the transfer of one CH3N(CH3)CH2CHN(CH3)CH3 ligand from adsorbed Co(CH3N(CH3)CH2CHN(CH3)CH3)Cl2 onto the Al/Co-terminated CoAl(110) surface to leave adsorbed CoCl2 was studied in RPBE//rev-vdW-DF2 (remark: this method puts whole depositions too far uphill), where its reaction energy E_rxn, non-interacting separate adsorbates equals 0.08 eV.